Q: What does r2SCAN+rVV10 give for trigonal ZrPtS3Te (P3m1, #156) (at the lattice parameters of ZrHfS3Te)?
A: The nearest-neighbor distance averaged over all atoms is 2.549 Å and the mean Pt-site bond distance (CN = 6) is 2.437 Å.

Q: What does LDA give for rhombohedral LaCoH6 (R-3m, #166) (-1% equibiaxial strain in (0001))?
A: The lowest optical phonon frequency at Γ (imaginary shown as negative) is 112.0 cm^-1, the direction-averaged optical dielectric constant is 8.788, the zero-frequency electronic refractive index (directional average) is 2.965 and the linear birefringence (e-ray index minus o-ray index) is 0.040.

Task: estimate the LDA+SOC result for cubic ordered TaW0.5Mo0.5 (Fm-3m, #225) (remark: doubtful).
Answer: electronic density of states near the Fermi level (within about 0.2 eV) 0.598 states/eV per atom and avg. Fermi velocity v_F 7.589 10⁵ m/s

Task: estimate the MACE-MPA-0 (machine-learned potential) result for trigonal HfVInN (P-3m1, #164) (remark: without LO-TO splitting).
Answer: highest Γ-point phonon frequency 358 cm^-1

Q: What does HSE06 give for rhombohedral RbK2YI6 (R-3, #148)?
A: The volume is 51 Å3/atom.

Task: estimate the r2SCAN+D3(BJ)-ATM result for monoclinic CdMgAsO4F (C2/c, #15) (remark: doubtful: it includes the strain energy of another functional's geometry).
Answer: E_form -2.2 eV atom⁻¹

Task: estimate the PBEsol+D3 result for orthorhombic CsAuCdSe2 (Cmme, #67) (remark: doubtful).
Answer: m_h* (harmonic average over directions) 0.692 m_e

Task: estimate the PET-OMAD-S+D3(BJ) (machine-learned potential) result for rhombohedral ordered InP0.125As0.625Sb0.25 (R3m, #160) (remark: without LO-TO splitting).
Answer: highest Γ-point phonon frequency 316 cm^-1

Q: What does rVV10 give for hexagonal ordered GaTe0.5Se0.5 (P-6m2, #187) (uniaxial strain ∥ [11-20]: -2.4%)?
A: The lowest optical phonon frequency at Γ (imaginary shown as negative) is 18.54 cm^-1.

Q: What does MS0 give for tetragonal RhAg4 (I4/m, #87)?
A: The volume is 16 Å3/atom.

Q: What does BEEF-vdW give for B2 AuMg (Pm-3m, #221)?
A: The electronic density of states near the Fermi level (within about 0.4 eV) is 0.287 states/eV per atom and the largest normal-mode wavenumber at the simulation cell's Brillouin-zone center is 240.6 cm^-1.

Q: What does GFN1-xTB (tight binding) give for trigonal In6As5N (P31m, #157) (-1% equibiaxial strain in (10-10))?
A: The lowest optical phonon frequency at Γ (imaginary shown as negative) is 12.12 cm^-1.

Q: What does HSE06 give for orthorhombic strontium orthostannate (Cmce, #64) (-1% equibiaxial strain in (100))?
A: The volume is 15 Å3/atom.

Q: What does HISS give for rhombohedral Sc3N2 (R-3m, #166)?
A: The lowest optical phonon frequency at Γ (imaginary shown as negative) is 125.1 cm^-1.

Task: estimate the G0W0+BSE result for monoclinic SrZnGa2O5 (C2, #5).
Answer: refractive index at 589 nm including excitonic effects 2.018

Task: estimate the rVV10 result for Sc2SiGeSe6 (R3) (-4.5% biaxial strain in the (0001) plane, other dimensions held).
Answer: ΔE vs. the undeformed cell 41.50 meV/atom and average in-plane stress (tensile positive) -6.439 GPa

Q: What does r2SCAN give for trigonal DyNi2O6 (P-31m, #162)?
A: The volume is 11 Å3/atom.

Q: What does PBEsol give for ZrTiPbO2 (Cmcm) (remark: doubtful)?
A: The speed of sound (shear waves, polycrystal) is 2.325 km/s and the Debye temperature derived from elastic moduli is 311.6 K.

Q: What does HSE06 give for orthorhombic TaIrZn (Imm2, #44) (at the lattice parameters of TaIrAu)?
A: The computed E_g is 0.0 eV.

Q: What does HSE06 give for rhombohedral ordered Zn0.5Hg0.5O (R-3m, #166)?
A: The volume is 14 Å3/atom.

Q: What does PET-OMat-S (machine-learned potential) give for tetragonal Ba4Hg (I4/m, #87) (remark: without LO-TO splitting)?
A: The highest Γ-point phonon frequency is 78 cm^-1.

Task: estimate the PBEsol result for trigonal Ga2Al2N3P (P3m1, #156) (+1.6% equibiaxial strain in (0001)) (remark: without LO-TO splitting).
Answer: highest Γ-point phonon frequency 712 cm^-1

Q: What does CHGNet 0.3.0+D3(BJ) (machine-learned potential) give for rhombohedral SrBi2O4 (R-3m, #166) (uniaxial strain ∥ [11-20]: +1.5%)?
A: The lowest optical phonon frequency at Γ (imaginary shown as negative) is 39.19 cm^-1.

Q: What does PBEsol give for rhombohedral BaV2As2O11 (R-3m, #166) (remark: without LO-TO splitting)?
A: The highest Γ-point phonon frequency is 957 cm^-1.